Simulation summary

compound & symmetry & case & functional & near-Fermi-level density of states (DOS, window half-width ≈ 0.4 eV) [states/eV per atom] \\
\hline
MgLaAg & P31m & Pt substituting for Ag (next to 3 La and 6 Mg), 1 in 9 & AM05 & 0.979 \\